Computed values

Calculations on V$_{12}$Ge$_{3}$As [Pmmm] with r2SCAN yield an ε$_{2}$^inter(0.5 eV) of 64, an ε$_{2}$^inter(0.75 eV) of 42, an ε$_{2}$^inter(1 eV) of 39, an ε$_{2}$^inter(1.25 eV) of 47, an ε$_{2}$^inter(1.5 eV) of 39 and an ε$_{2}$^inter(2 eV) of 33.